one-shot HSE06 on r2SCAN+rVV10 orbitals and geometries gives a free-standing (001) slab of polar orthorhombic (Pca21) HfO₂ with 6 cation layers (polar axis c, 1×2 cell, with 2 × (OH⁻ added on the positive face and H⁺ added on the negative face), doped with 1 Al for Hf and 1 interstitial H per 52 Å² cell, dopants in the outermost cation layer at the polarization's negative face) (remark: the same calculation in r2SCAN+rVV10 missed its lab check) an Al segregation energy ΔE_seg (mid-film reference, negative when energetically preferred) of -1.595 eV per Al.
LDA on r2SCAN+rVV10 geometries predicts that a free-standing (001) slab of polar orthorhombic (Pca21) ZrO₂ with 6 cation layers (polar axis c, 1×2 cell, with 2 × (OH⁻ added on the positive face and H⁺ added on the negative face), doped with 1 Al for Zr and 1 interstitial H per 53 Å² cell, dopants in the outermost cation layer at the polarization's positive face) (remark: the same calculation in r2SCAN+rVV10 missed its lab check) has an Al segregation energy ΔE_seg (mid-film reference, negative when energetically preferred) of -1.302 eV per Al.